G₀W₀@r2SCAN + r2SCAN relaxation energies run on anatase (TiO2), point defect Mo(i) (remark: a lower state may be missing; less sure for a partly filled d or f shell; the host's gap is unsure; not converged with the cell's size; not checked against measurements) finished: ε(3+/2+) − E_v = 2.84 eV
rev-vdW-DF2 run on the reaction H2O* + I* → HI* + OH* on Ru(0001) (remark: this method missed its lab check; the top lies below the separated reactants or products) finished: activation barrier from reactants adsorbed at infinite separation = 1.82 eV
RPBE run on Ag, Au(Ag)-Va(Ag) pair, in the lowest form on its migration path (remark: a rival form or path lies close; the same calculation in PBEsol missed its lab check) finished: algebraically smallest eigenvalue of P_ij, the elastic dipole tensor (positive if the crystal expands) = -2.7 eV, intermediate principal elastic dipole component (sign convention: positive = expansive) = -2.6 eV, largest principal value of the elastic dipole tensor (positive for lattice expansion) = -2.2 eV
LAK on r2SCAN geometries run on a-In-Ga-O (cation ratio In:Ga = 1:1), Ga atom (bonded to 4 O; 2.70 Å from the defect) at an O vacancy (charge +2; the missing O was bonded to 1 In and 2 Ga; nearest metals In at 2.1 Å, Ga at 2.2 Å, Ga at 2.3 Å, Ga at 2.7 Å and Ga at 3.2 Å) (remark: such values missed their lab check; a learned potential made the glass; includes a lasting rearrangement of the glass) finished: C_Q (e²qQ/h) of ⁷¹Ga = 20.2 MHz